DFT results

According to r²SCAN, VMnCoGa (P-43m, #215) has a formation energy of -0.26 eV per atom.
At the r2SCAN+rVV10 shifted to the HSE06 gap level, CsReH2Cl8 (P-1, #2) shows a calculated onset above band gap of 0.01 eV, an onset of direct absorption at 10 per μm of 1.29 eV, a direct absorption at 589 nm of 0.29 per μm and an efficiency of an ideal solar cell 0.5 μm thick by direct absorption of 17.0 %.